r²SCAN+rVV10 shifted to the HSE06 gap gives UHSI (No. 160) a refractive index at 589 nm (across c) of 2.79 and a refractive index at 589 nm (along c) of 2.40.

DFT (r2SCAN) gives Y3MgAlS7 (No. 173) a shear modulus of 39.7 GPa, a Young's modulus of 98.0 GPa, a Poisson ratio of 0.23, a density of 3.59 g/cm³, a hydrostatic bulk modulus of 61.5 GPa and a universal anisotropy index of 0.04.

r²SCAN+U predicts that Mn3ReO6 (No. 1) has a mean Bader charge (Mn) of 1.57 e, a mean Bader charge (Re) of 2.78 e and a mean Bader charge (O) of -1.25 e.

DFT (r2SCAN) gives Li5CoH8 (Cmmm) a hole mass (along c) of 5.1 m_e, a hole mass (along a) of 5.4 m_e and a hole mass (along b) of 7.5 m_e.

DFT (r2SCAN) gives Sc3Mg2Pt3 (P63/mcm) a plasma frequency of 3.08 eV, a rms Fermi velocity of 3.16 ×10⁵ m/s, a resistivity times mean free path of 18.2 ×10⁻¹⁶ Ω m², a lowest plasma frequency of 3.01 eV, a highest plasma frequency of 3.12 eV and a resistivity times mean free path along best axis of 17.7 ×10⁻¹⁶ Ω m².

DFT (r2SCAN) predicts that CsK3Na8 (No. 156) has a nearest neighbours (Na–Na) of 3.74 Å, a nearest neighbours (K–Na) of 4.36 Å and a nearest neighbours (Cs–Na) of 4.44 Å.

r²SCAN+rVV10 gives Na2PbTeSe (No. 63) an energy above hull of 78 meV/atom, a cohesive energy of 2.98 eV/atom, a density of 4.76 g/cm³ and a formation energy with spin-orbit coupling of -0.831 eV/atom.

DFT (r2SCAN) predicts that CaNi2Cu (No. 166) has a nearest neighbours (Ni–Cu) of 2.44 Å, a nearest neighbours (Ca–Ni) of 2.86 Å and a nearest neighbours (Ca–Cu) of 2.88 Å.